Computed values

## HfTiSnS6 (Cm)
HSE06+D3(BJ) results
conduction-band effective mass: 0.60 m₀

## AuAlS2 (P2/c)
PBEsol results
conduction-band effective mass: 0.25 m₀

## Ca3PClIBr (Pmmm)
r2SCAN-L results
conduction-band effective mass: 0.39 m₀

## Mg2HgZnTe4 (P3m1)
SG4 results
conduction-band effective mass: 0.07 m₀

## BaSr2Mg3O6 (C2)
r2SCAN results
conduction-band effective mass: 0.42 m₀

## InGa3Al2N6 (C2)
HISS+SOC results
conduction-band effective mass: 0.26 m₀

## AgInP2Se6 (P-31c)
rVV10 results
remark: doubtful: the gap is so narrow that the bands may be inverted
conduction-band effective mass: 0.15 m₀

## Sr3In2As4 (C2/m)
r2SCAN results
conduction-band effective mass: 0.35 m₀

## LuAlH4F2 (I4/mmm)
PBEsol+D3(BJ) results
conduction-band effective mass: 0.72 m₀

## AgHS (Aem2), 2D form, 2-layer-thick film
rVV10 results
conduction-band effective mass: 0.62 m₀

## Pt2Te2Se3S5 (P1)
optB88-vdW results
remark: doubtful: the gap is so narrow that the bands may be inverted
conduction-band effective mass: 0.39 m₀

## Zn3V2O8 (R-3m)
HISS results
conduction-band effective mass: 3.33 m₀

## CsPbAs (R3m)
SG4 results
conduction-band effective mass: 0.30 m₀

## Cu4ZnCdSi2S4Se4 (P1)
r2SCAN results
conduction-band effective mass: 0.18 m₀

## Bi2Sb4SeTe8 (C2/m), 2D form, 1L
HSE06+D3(BJ) results
conduction-band effective mass: 0.11 m₀

## In2AlGa3P4As2 (C2)
PBEsol results
conduction-band effective mass: 0.08 m₀